the aqueous equilibrium [Ga(C3H4N2)(H2O)5]³⁺ ⇌ [Ga(C3H4N2)(OH)(H2O)4]²⁺ + H⁺ (ligand, in any protonation state: pyrazole) was studied in r2SCAN-D4/SMD//B3LYP-D4 with 12 explicit outer waters (remark: the same calculation in ωB97M-V/SMD missed its lab check; the method's mean absolute error on like measurements is 2.6 log units), where its acid ionization constant (pK_a) at 25 °C equals 0.2.
The O–Se complex (O_i–Se_Si) in c-elemental silicon (charge +2, Cs symmetry, local vibrational mode: the highest of 2, an asymmetric Si-O-Si stretch) was studied in DFT (r2SCAN), where its mode kinetic energy fraction on the defect O equals 0.79, its kinetic energy distribution (KED) fraction for one silicon atom 1.59 Å from the defect's oxygen equals 0.14, its kinetic energy distribution (KED) fraction for one silicon atom 1.64 Å from the defect's oxygen equals 0.07 and its angle between ⟨111⟩ and the displacement of the defect O atom equals 4 °.
Within PBEsol on rescaled r2SCAN geometries, the Cl_Cu-N_i pair in copper (space group #225) (separated by 3.84 Å, 1 host atom adjacent to both, 6 Cu around N, 108-site supercell) (remark: not checked against measurements) is found to have a pair binding energy (positive when binding is favorable) of 0.001 eV.
The reaction O-Hf(C5H5)(NMe2)2* + H2 → O-HfH(C5H5)(NMe2)* + HNMe2 (co-reactant's ligand exchange; following O-H* + HfCp(NMe2)3 → O-Hf(C5H5)(NMe2)2* + HNMe2; the grafted Hf is bonded to one O of the surface) on hydroxylated α-cristobalite SiO2(101) with 4.9 single silanols per nm² (A = 1.63 nm² per surface cell) was studied in RPBE//r2SCAN+rVV10 (remark: not checked against measurements), where its adsorption energy before reaction, E(adsorbed) − E(separated) equals 0.05 eV.
Within scalar-relativistic CCSD(T), a free pair of neutral yttrium and gold atoms (energies in the center-of-mass system, classical scattering by the repulsive branch of the lowest state identified) (remark: not checked against measurements) is found to have a MTCS at 100 eV of 5.18 Å².
An inhibitor layer of p-toluidine (bound by toluidine → C7H8N* + ½ H2) on clean (110) facet of Mo (A = 1.54 nm² per cell) was studied in optB88-vdW//r2SCAN+rVV10 (remark: r2SCAN+rVV10 missed its lab check on layers' densities and losses), where its ΔE per molecule added, θ = 0 → 0.7 nm⁻² equals -3.10 eV, its ΔE per molecule added, θ = 0.7 → 1.3 nm⁻² equals -2.75 eV, its ΔE per molecule added, θ = 1.3 → 2 nm⁻² equals -1.96 eV and its ΔE per molecule added, θ = 2 → 2.6 nm⁻² equals 0.51 eV.
one Ta atom on free-standing pristine monolayer GaSe was studied in rev-vdW-DF2 on r2SCAN+rVV10 geometries (remark: the same calculation in r2SCAN+rVV10 missed its lab check; a lower state that displaces an atom of the sheet isn't counted), where its binding energy at the most stable site, relative to the free atom (positive = bound) equals 4.66 eV.
Within optB88-vdW//rev-vdW-DF2, Cp(ads) + O(ads) → cyclo[CCHCHCHCH](ads) + OH(ads) on the Ir(211) surface (remark: the same calculation in rev-vdW-DF2 missed its lab check) is found to have an activation energy Ea (reference: reactants adsorbed separately) of 1.84 eV.
A Zn atom (neighbours O at 1.96, 1.98, 2.01 and 2.02 Å; H at 1.73 Å; nearest metal Zn at 2.81 Å; 1.73 Å from the defect) at interstitial H (charge 0; as H on metal; nearest metals Zn at 1.7 Å, Zn at 1.8 Å, Ga at 2.6 Å, Ga at 3.3 Å and Zn at 3.3 Å) in a-InGaZnO4 at a low density of 5.53 g/cm³ was studied in HSE06 on r2SCAN geometries (remark: a learned potential made the glass; this form is never the stable one in HSE06), where its s-channel spin population in the atom's projector augmented-wave sphere equals -0.016 electrons, its spin-up minus spin-down p occupancy of the atom's PAW sphere equals -0.008 electrons and its on-site d spin population (PAW sphere) equals 0.084 electrons.
Within optB88-vdW on rev-vdW-DF2 geometries, an ordered monolayer of the phosphonic acid C10H6F17O3P (R-PO(OH)2 → RPO3H* + ½ H2, R = 1H,1H,2H,2H-perfluorodecyl) on clean Ta(110) single-crystal surface (remark: not checked against measurements; a small difference, which magnifies errors) is found to have a reaction energy per additional molecule as coverage goes from 2.61 to 3.26 nm⁻² (negative if favourable) of -3.6 eV and a reaction energy per additional molecule as coverage goes from 3.26 to 3.72 nm⁻² (negative if favourable) of -4.7 eV.
An O atom (bonded to 1 In, 1 Ga and 1 Zn at 1.84 to 2.09 Å) in amorphous In-Ga-Zn oxide (In:Ga:Zn = 4:2:3) (defect-free, quenched sample 2) was studied in LAK on r2SCAN geometries (remark: such values missed their lab check; a learned potential made the glass), where its oxygen-17 quadrupolar coupling C_Q equals 5.07 MHz.
an extra Ni atom in amorphous CaMgSi2O6 (mean over cells' lowest sites) was studied in PBEsol on r2SCAN geometries (remark: not checked against measurements; a learned potential made the glass), where its E(2+/1+) - E_VBM equals 1.46 eV, its E(1+/0) - E_VBM equals 2.38 eV and its E(0/1-) - E_VBM equals 3.61 eV.